* Sr15B4N14 [P4, tetragonal]: r2SCAN meta-GGA volume 18.6 Å³ per atom
* MgSnO4H2 [C2/m, monoclinic], scheme: MBD-FI, parts: layers: HSE06+TS (on r²SCAN+rVV10's structures) exfoliation energy in HSE06+TS 80.5 meV/Å²
* Sc6Ni15Si7 [R-3m]: r2SCAN meta-GGA volume 13.0 Å³ per atom
* titanium tin osmium oxide Ti15Sn4OsO40 [P-1, triclinic]: r²SCANh calculated band gap with spin-orbit coupling 1.38 eV, density 5.24 g/cm³, energy above competing phases 33 meV/atom
* hafnium titanium nitride Hf5Ti2N8 [C2/m, monoclinic]: r2SCAN meta-GGA shear modulus 179 GPa, Young's modulus 437 GPa
* nickel palladium boride Ni21Pd7B [R-3, rhombohedral]: r2SCAN meta-GGA density 9.84 g/cm³, energy above competing phases 74 meV/atom, cohesive energy 4.55 eV/atom, states at Fermi level 1.18 per eV per atom
* NbHf2LaC2N2 [R-3m, rhombohedral]: r2SCAN meta-GGA shear modulus 157 GPa, Young's modulus 385 GPa
* barium cerium oxide BaCe4O6 [Cmcm, orthorhombic]: DFT (PBEsol) volume 15.8 Å³ per atom